Computed values

Crystal  Symmetry  Theory  Result
Hf6GaAs2  P-62m, No. 189  r2SCAN meta-GGA  CIELAB lightness L* 81; color coordinate a* -2; b* coordinate in CIELAB colour space 10; C*_ab 10
Ca2Pt3AgSn4  P-4m2, No. 115  r2SCAN meta-GGA  R at λ = 450 nm 46 %; R at λ = 550 nm 60 %; R at λ = 633 nm 64 %; R at λ = 650 nm 64 %